Formula; Case; Method; Remark; Result
bilayer of α-In2Se3-type Al2Te3 (fourfold side down) in AbBcA CbBaC stacking; stacking listed bottom to top, anions in uppercase; HSE06-D3(BJ) on r²SCAN+rVV10 geometries; "not checked against measurements; rough, as the gap is nearly or fully closed; sensitive to the layer spacing, which this method didn't relax"; energy of this stacking minus that of AbBcA BaAcB stacking 1.74 meV per unit cell
bilayer of α-In2Se3-type Al2Se3 (fourfold side down) with its upper layer shifted 1/6 of the cell's long diagonal from AbBcA AcCbA stacking; sites lettered from the bottom, anions in capitals, AbBcA BaAcB is at 1/3; r²SCAN+rVV10; "not checked against measurements; rough, as the gap is nearly or fully closed"; "energy of this stacking minus that of AbBcA BaAcB stacking 39.67 meV per unit cell; interlayer separation measured between the facing planes of atoms 3.655 Å; dipole potential step (upper vacuum relative to lower vacuum) -3807.6 mV"